At the DFT (PBEsol) level, the neutral Hf vacancy (VHf) (5-fold site) in hexagonal Hf₅Pt₃ (space group P6₃/mcm, hexagonal) (32-atom supercell) shows a density of states within about 0.4 eV of the Fermi level of 0.900 states/eV per atom.
At the DFT (r2SCAN) level, Ag replacing Ga (AgGa) in cubic MnGa₄ (space group Im-3m, cubic) (1-in-32 replacement) shows a density of states within about 0.4 eV of the Fermi level of 0.241 states/eV per atom, a net spin moment of the cell of 0.000 μB and a largest spin moment on one atom of 1.939 μB.
According to DFT-LDA, tetragonal Zr₄InGe (space group P4/mcc, tetragonal) has a density of states within about 0.4 eV of the Fermi level of 0.954 states/eV per atom.
At the r2SCAN+SOC level, Hf replacing Ti (HfTi) in gamma titanium monoaluminide (1-in-16 replacement) shows a density of states within about 0.4 eV of the Fermi level of 0.813 states/eV per atom.
According to DFT (r2SCAN), neutral interstitial Pt (Ptᵢ) in tetragonal SrScPt₂Zn (space group I-4m2, tetragonal) (25-atom supercell) has a density of states within about 0.4 eV of the Fermi level of 0.493 states/eV per atom.
At the DFT (r2SCAN) level, monoclinic NbW₂AlN₄ (space group Pm, monoclinic) shows a density of states within about 0.4 eV of the Fermi level of 0.332 states/eV per atom.
At the TM level, L12 PdCu₃ shows a density of states within about 0.4 eV of the Fermi level of 0.401 states/eV per atom.
At the DFT (r2SCAN) level, Ni replacing Co (NiCo) (next to 5 Co, 1 Ru and 8 Si) in tetragonal RuCo₄Si₅ (space group P4/mmm, tetragonal) (1-in-16 replacement) shows a density of states within about 0.4 eV of the Fermi level of 0.572 states/eV per atom.
At the DFT (r2SCAN) level, a neutral Ni-on-Ga antisite defect (NiGa) (4-fold site) in tetragonal Y₂Ni₄Ga₃Si (space group P-4m2, tetragonal) (30-atom supercell) shows a density of states within about 0.4 eV of the Fermi level of 0.634 states/eV per atom.
At the hybrid DFT (HSE06) level, the neutral Al vacancy (VAl) in rhombohedral LaAu₄ZnAl₂ (space group R-3m, rhombohedral) (32-atom supercell) shows a density of states within about 0.4 eV of the Fermi level of 0.325 states/eV per atom.
According to DFT (PBEsol), Hf replacing Zr (HfZr) (site 2 of 2) in rhombohedral ZrMoN₂ (space group R-3, rhombohedral) (1-in-12 replacement) has a density of states within about 0.4 eV of the Fermi level of 0.309 states/eV per atom.
At the DFT-LDA level, tetragonal HfNb₁₁Mn₈Ru₄ (space group I4/mmm, tetragonal) shows a density of states within about 0.4 eV of the Fermi level of 0.876 states/eV per atom.
At the DFT (PBEsol) level, the neutral Al vacancy (VAl) (next to 6 Al, 2 Pt, 2 Rh and 4 Ru) in orthorhombic RuRhPtAl₃ (space group Amm2, orthorhombic) (24-atom supercell) shows a density of states within about 0.4 eV of the Fermi level of 0.276 states/eV per atom.
According to GFN1-xTB (tight binding), N substituting for O in anti-CdI2-type Ti2O (space group P-3m1) (25% N) has a density of states within about 0.4 eV of the Fermi level of 2.439 states/eV per atom.
According to vdW-DF, the neutral W vacancy (VW) (site 3 of 4) in triclinic TaW (space group P-1, triclinic) (32-atom supercell) has a density of states within about 0.4 eV of the Fermi level of 0.764 states/eV per atom.
At the SOGGA11 level, Sr4Ca6PdIr3 (space group P1) shows a density of states within about 0.4 eV of the Fermi level of 0.493 states/eV per atom.
At the DFT (r2SCAN) level, Fe replacing Al (FeAl) (next to 8 Al, 2 Nb and 2 Ta) in orthorhombic TaNbMoAl₉ (space group Fmm2, orthorhombic) (1-in-27 replacement) shows a density of states within about 0.4 eV of the Fermi level of 0.209 states/eV per atom, a spin polarisation near the Fermi level of -34.09 %, a net spin moment of the cell of 2.684 μB and a largest spin moment on one atom of 2.554 μB.
At the SG4 level, a neutral Ta vacancy (site 1 of 4) in Ta15Ru (space group Pm-3m) (32-atom cell) shows a density of states within about 0.4 eV of the Fermi level of 1.105 states/eV per atom.
According to rVV10, Sc replacing Ta (ScTa) in hexagonal TaNb₂MoS₈ (space group P-6m2, hexagonal) (1-in-4 replacement) has a density of states within about 0.4 eV of the Fermi level of 0.462 states/eV per atom, a spin polarisation near the Fermi level of -4.13 % and a largest spin moment on one atom of 0.220 μB.
According to HISS, a neutral Sc-on-Co antisite defect (ScCo) in hexagonal Sc₂Co₃Pt (space group P6₃/mmc, hexagonal) (36-atom supercell) has a density of states within about 0.4 eV of the Fermi level of 0.381 states/eV per atom, a spin polarisation near the Fermi level of -5.73 %, a net spin moment of the cell of 19.9 μB and a largest spin moment on one atom of 2.032 μB.
At the DFT (PBEsol) level, NbNi35 (space group P-6m2) shows a density of states within about 0.4 eV of the Fermi level of 1.572 states/eV per atom, a spin polarisation near the Fermi level of -61.04 % and a largest spin moment on one atom of 0.678 μB.
According to optPBE-vdW, Ta3FeS6 (space group P6322) has a density of states within about 0.4 eV of the Fermi level of 0.346 states/eV per atom, a spin polarisation near the Fermi level of 0.61 % and a largest spin moment on one atom of 0.421 μB.
According to hybrid DFT (HSE06), hexagonal HfZrCS (space group P6₃mc, hexagonal) has a density of states within about 0.4 eV of the Fermi level of 0.178 states/eV per atom.
According to DFT (r2SCAN), a neutral N interstitial defect (Nᵢ) in hexagonal PdAg (space group P-6m2, hexagonal) (36-atom supercell) has a density of states within about 0.4 eV of the Fermi level of 0.422 states/eV per atom.